Computed values

Formula; Space group; System; Functional; Remark; Result
cubic GaAs; -; Pt replacing Ga, defect charge 0, electron spin 3/2, local symmetry close to Td; hybrid DFT (HSE06); the ground state is unsure; "net spin on all the As atoms 1.57 electrons; net spin on all the Ga atoms 0.45 electrons; net spin on all the Pt atoms 0.98 electrons"
4H-SiC; P63mc; As replacing Si adjacent to Cl replacing C, 4H, charge +1, S=1/2, C_h and Si_h sites, nearly Cs-symmetric; hybrid DFT (HSE06); -; "net spin on all the As atoms 0.00 electrons; net spin on all the C atoms 0.26 electrons; net spin on all the Cl atoms 0.02 electrons; net spin on all the Si atoms 0.71 electrons"